Computed values

According to LDA+U, Au$_2$FeCoF$_{12}$ (No. 2) has a total magnetic moment per atom of 0.6 μ_B/atom.
According to BLYP, the point defect V$_{Li}^{0}$ in LiF$_2$H (No. 194) (32-atom supercell) has a M$_{tot}$ per cell of 1 Bohr magnetons and a max. atomic spin moment m$_s$ of 0.086 Bohr magnetons.
According to DFT (r2SCAN), the point defect Se$_{S}$ in CaCu$_2$GeS$_4$ (No. 121) (sublattice concentration 1/16) has a substitution energy E$_{sub}$ of 0.3 eV.
At the DFT (r2SCAN) level, the point defect V$_{Cd}^{0}$ (site 1 of 2) in MgCd$_2$Te$_3$ (No. 4) (24-atom supercell) shows an average nearest-neighbor outward relaxation at the defect site of -0.129 Å and a maximum host-atom displacement of 0.158 Å.
According to DFT (r2SCAN), the (100) surface of Sr$_2$Pd$_2$Al (No. 43) (7.7 Å thick film) has a density of electronic states g(E) within roughly 0.2 eV on either side of the Fermi level of 0.681 states/eV per atom.
At the DFT (PBEsol) level, the (10$\bar{1}$0) surface of La$_3$Pt$_2$CuIn$_3$ (No. 189) (20.0 Å thick film) shows a surface energy σ of 1.2 J m-2.
At the optB88-vdW level, the point defect Ag$_{Ir}$ in Mg$_4$IrZn (No. 87) (sublattice concentration 1/10) (remark: doubtful: it includes the strain energy of another functional's geometry) shows a substitution energy E$_{sub}$ of 0.8 eV.
At the DFT (PBEsol) level, Co$_2$FeSi (No. 225) shows a unit-cell parameter a of 5.550 Å. Experiment gives it a = 5.64 Å (298 K).
According to DFT (r2SCAN), the point defect Hg$_{Al}$ (site 2 of 3) in Al$_3$B$_5$P$_5$As$_3$ (No. 156) (sublattice concentration 1/9) has a unit-cell parameter a of 3.468 Å, a unit cell dimension c of 23.97 Å, a mean dopant–neighbour distance over the 4 closest atoms of 2.431 Å and a volume change per atom of 0.103 %.
At the DFT (PBEsol) level, the (100) surface of marcasite-type NiSe2 (Pnnm) (4.8 Å film) shows an electron work function of 5.0 eV.
At the r2SCAN+rVV10 level, K3H2F (Immm) shows a formation energy of -1.2 eV/atom.
According to rVV10, the point defect K$_{V}$ (9-fold site) in β-vanadium(V) oxide (sublattice concentration 1/8) has a substitution energy E$_{sub}$ of 7.6 eV.
At the vdW-DF-cx level, a sheet of Au$_2$BrI (remark: doubtful) shows a VBM depth below vacuum of 4.7 eV.
According to PET-OMAD-S (machine-learned potential), the point defect V$_{Al}^{0}$ (site 2 of 3) in Al$_2$S$_3$ (aluminium sulfide) (No. 148) (supercell of 70 atoms, under aluminum-rich conditions) has an E$_f$ of 5.1 eV.
According to DFT (r2SCAN), the (101) surface of Ag2CdI4 (I-42m) (5.7 Å film) has a surface energy σ of 0.1 J m-2.
According to WC, a neutral Mo vacancy in Ti2TaMoSi4 (Pmm2) (32-atom cell, from the pure elements) (remark: doubtful: it includes the strain energy of another functional's geometry) has an E$_f$ of 2.2 eV.
At the HSE12s level, the (100) surface of Co$_2$NiCu (No. 119) (7.0 Å thick film) shows a total magnetic moment per atom of 1.3 μ_B/atom.
According to PET-OMAD-S (machine-learned potential), Ag$_2$CdGeSe$_3$Te (No. 8) (remark: without LO-TO splitting) has a highest phonon wavenumber at q = 0 (without LO–TO splitting) of 253 cm^-1.
According to r2SCAN+SOC, the (100) surface of SrRhBi (P21/m) (10.9 Å film) has a density of electronic states g(E) within roughly 0.2 eV on either side of the Fermi level of 0.447 states/eV per atom.
According to rev-vdW-DF2, the (101) surface of PdSn$_4$ (No. 125) (8.5 Å thick film) (remark: doubtful: it includes the strain energy of another functional's geometry) has a surface energy σ of 0.6 J m-2.
According to optPBE-vdW, the (100) surface of YTe$_2$ (No. 129) (11.0 Å thick film) (remark: doubtful) has a density of electronic states g(E) within roughly 0.2 eV on either side of the Fermi level of 0.446 states/eV per atom.
At the vdW-DF-cx level, the point defect V$_{Li}^{0}$ in LiSrP (No. 129) (24-atom supercell, referenced to the pure elements) (remark: doubtful: it includes the strain energy of another functional's geometry) shows an E$_f$ of 1.8 eV.
According to DFT (LDA), the point defect V$_{Ca}^{0}$ in CaNi$_3$Al$_2$ (No. 191) (36-atom supercell, referenced to the pure elements) (remark: doubtful: it includes the strain energy of another functional's geometry) has an E$_f$ of 2.7 eV.
At the hybrid DFT (HSE06) level, the point defect Ge$_{P}^{0}$ in Ge$_3$P$_4$ (No. 215) (28-atom supercell) shows a theoretical energy gap between occupied and unoccupied states of 0.000 eV.